| crystal | space group | theory | remark | electronic DOS in a window of about ±0.2 eV centered on the Fermi energy [states/eV per atom] |
|---|---|---|---|---|
| AlCaIn2Mn | P4/mmm | DFT-HSE06 | not the ground state; doubtful | 0.162 |